Calculated properties

Nb$_{2}$AsP [No. 7], (010) surface plane, 4.8 Å film; SevenNet-0 (machine-learned potential); surface energy per unit area 1.31 J/m2
MgCd$_{3}$HgTe$_{5}$ [No. 44], neutral cadmium-site vacancy (site 2 of 3), 30-atom cell, from the pure elements; DFT (PBE); formation energy 2.78 eV
Pb$_{2}$SnS$_{2}$Se [No. 8], (010) surface plane, 8.5 Å film; DFT (r2SCAN); calculated minimum direct band gap 1.467 eV
GaSb (gallium antimonide), (110) surface plane, 4.3 Å film; DFT (PBEsol); E$_{vac}$ − E$_{CBM}$ 3.92 eV [experiment: electron affinity 4.06 eV (single crystal, (110) face, photoelectric threshold minus gap)]
Mg$_{4}$CdS$_{5}$ [No. 119]; PET-OMAD-S+D3(BJ) (machine-learned potential) (remark: without LO-TO splitting); top zone-centre optical mode 411 cm⁻¹
Pt$_{7}$Au [No. 225]; DFT (PBEsol); lattice parameter a 7.875 angstrom
Na14Mn2O9 [P-3], neutral Na vacancy (site 3 of 3), 25-atom cell, from the pure elements; DFT (PBEsol); formation energy 0.54 eV
Cd$_{2}$SeTe [No. 156], (11$\bar{2}$0) surface plane, 8.9 Å film; DFT (PBEsol); E$_{vac}$ − E$_{CBM}$ 4.06 eV
TiNbCu2 [P2/m]; DFT (r2SCAN); calculated E$_{g}$ 0.00 eV
CuAlSe$_{2}$ (copper aluminium diselenide) [No. 38], 2D sheet, 3 layers; DFT (PBE); N(E) within ~0.2 eV of E$_{F}$ 0.198 states/eV per atom
Hf$_{3}$Zr$_{2}$S$_{10}$ [No. 12], 2D sheet, 2 layers; RPBE; E$_{vac}$ − E$_{CBM}$ 5.27 eV
NaCl-type erbium phosphide; DFT (r2SCAN) (remark: not the ground state); N(E) within ~0.2 eV of E$_{F}$ 2.506 states/eV per atom; mean Fermi velocity ⟨v$_{F}$⟩ 0.419 10⁵ m/s; spin polarization near the Fermi level -96.29 %; highest spin magnetic moment among all atomic sites 2.915 Bohr magnetons [experiment: ordered moment 5.7 μB (for Er)]